Simulation summary

InGaSe3 in C2/m, No. 12, lattice parameters set to InGaS3 values; r2SCAN; mean nearest-neighbor separation 2.485 Å; average distance from the Se site to its first coordination shell 2.519 Å
NiAs-type NbS, (0001) biaxial strain, ε_∥ = +3%, ε_⊥ = 0; r2SCAN; mean nearest-neighbor separation 2.566 Å; distance from niobium to the closest atom in its first coordination shell 2.566 Å; maximum first-shell Nb–neighbour separation r_max 2.566 Å
TaAs2 in C2/m, No. 12, (010) biaxial strain, ε_∥ = +1.6%, ε_⊥ = 0; PBEsol; mean nearest-neighbor separation 2.628 Å; distance from tantalum to the closest atom in its first coordination shell 2.676 Å; maximum first-shell Ta–neighbour separation r_max 3.373 Å
Zn2SeTe in P3m1, +3% uniaxial strain along [0001], other dimensions held; PBE; mean nearest-neighbor separation 2.569 Å; distance from selenium to the closest atom in its first coordination shell 2.532 Å; maximum first-shell Se–neighbour separation r_max 2.565 Å
RbSbF6 in R-3, No. 148, lattice parameters set to RbAsF6 values; r2SCAN; mean nearest-neighbor separation 2.017 Å; ⟨d⟩ from the Sb site to its 6 NNs 1.893 Å
ScInAl2N4 in I-4, No. 82, under uniaxial strain of +2.4% in the [001] direction, other dimensions fixed; PBEsol; mean nearest-neighbor separation 1.973 Å; distance from nitrogen to the closest atom in its first coordination shell 1.918 Å; maximum first-shell N–neighbour separation r_max 2.174 Å
NaSr2SiI in P4mm, No. 99, [100], [001] shear strain component = +4.5%; PBEsol; mean nearest-neighbor separation 3.018 Å; distance from strontium to the closest atom in its first coordination shell 3.059 Å; maximum first-shell Sr–neighbour separation r_max 3.428 Å
AlZrN2 in R-3m, on the lattice of AlMoN2; PBEsol; mean nearest-neighbor separation 2.033 Å; ⟨d⟩ from the Zr site to its 6 NNs 2.205 Å
Ti4In2CO in P-3m1, No. 164, (0001) biaxial strain, ε_∥ = -1.5%, ε_⊥ = 0; PBEsol; mean nearest-neighbor separation 2.292 Å; distance from oxygen to the closest atom in its first coordination shell 2.089 Å; maximum first-shell O–neighbour separation r_max 2.089 Å
VW3S4Se4 in P3m1, No. 156, lattice parameters set to TaW3S4Se4 values; PBE+D3(BJ); mean nearest-neighbor separation 2.444 Å; ⟨d⟩ from the V site to its 6 NNs 2.423 Å
ordered GaSe0.5S0.5 in R3m, No. 160, [1-100], [0001] shear strain component = +1.12%; PBE+D3(BJ); mean nearest-neighbor separation 2.409 Å; distance from sulfur to the closest atom in its first coordination shell 2.371 Å; maximum first-shell S–neighbour separation r_max 2.371 Å
RuCo5 in C2/m, No. 12, (100) biaxial strain, ε_∥ = -3%, ε_⊥ = 0; PBEsol; mean nearest-neighbor separation 2.403 Å; distance from cobalt to the closest atom in its first coordination shell 2.393 Å; maximum first-shell Co–neighbour separation r_max 2.501 Å
HfWN2 in P-6m2, No. 187, [0001], [11-20] shear strain component = +1.12%; PBEsol; mean nearest-neighbor separation 2.166 Å; distance from hafnium to the closest atom in its first coordination shell 2.278 Å; maximum first-shell Hf–neighbour separation r_max 2.308 Å
K2Mg3Ga3 in R3m, No. 160, [11-20], [1-100] shear strain component = +1.12%; PBEsol; mean nearest-neighbor separation 3.056 Å; distance from magnesium to the closest atom in its first coordination shell 3.057 Å; maximum first-shell Mg–neighbour separation r_max 3.613 Å
CrCl3, free-standing 2D crystal; PBE; mean nearest-neighbor separation 2.356 Å; out-of-plane distance between the outermost atoms 2.689 Å; unit-cell parameter a 6.024 Å; ⟨d⟩ from the Cr site to its 6 NNs 2.356 Å
WZrN2 in Pmma, No. 51, lattice parameters set to WMoN2 values; r2SCAN; mean nearest-neighbor separation 2.152 Å; ⟨d⟩ from the Zr site to its 6 NNs 2.219 Å